Computed values

Q: What does r2SCAN+rVV10 give for the 180° domain wall on (010) in polar orthorhombic (Pca21) HfO₂ (with the tetragonal pattern reversed and the polar layers in register, which is locally Pbca, strained across the polar axis by 0% along a and +3% along b)?
A: The average bond length of Hf in the domain interior is 2.157 Å, the ⟨d(Hf)⟩ at the DW is 2.155 Å and the mean hafnium bond length at the transition state of the moving domain wall is 2.147 Å.

Task: estimate the optB88-vdW//rev-vdW-DF2 result for the reaction cyclo[CH(SiH3)CHCHCHCH]* → (Cp)* + SiH3* on Co/Si-terminated CoSi2(110) (remark: the same calculation in rev-vdW-DF2 missed its lab check; it probably has a faster way to split).
Answer: forward activation barrier from the adsorbed reactant 2.18 eV and Ea,app (from the gas-phase reactant) 0.81 eV

Task: estimate the PBEsol + Landauer transport result for the N-decorated Σ5(001) twist GB in fcc-Rh (interstitial, 2.77 solute atoms per nm²) (remark: the same calculation in r2SCAN missed its lab check on pure metals' clean boundaries; may not be converged).
Answer: change in specific resistance relative to the clean grain boundary 0.048 fΩ m², specific resistance 0.470 fΩ m², mean probability of electron backscattering at the interface 52.6 % and Landauer conductance per unit area 1.119 ×10¹⁵ S/m²

Q: What does RPBE on r2SCAN+rVV10 geometries give for one Zn adatom on free-standing monolayer 1H-MoS₂ with a pore made by emptying the three S columns around one ring (remark: not checked against measurements; leaving the opening costs more)?
A: The activation energy for penetration of the sheet from the site where it lands is 2.21 eV.